{"formula": "AlAsSe3", "sg": "C2/m", "case": "neutral Se vacancy (next to 2 As), 30-atom simulation cell", "xc": "r2SCAN+D3(BJ)", "remark": "doubtful: the cell, or its vacuum, may be too small for this result", "calculated largest spacing between adjacent energy levels near the Fermi level [eV]": 0.357, "calculated ε(lowest unoccupied) − ε(highest occupied) [eV]": 0.039}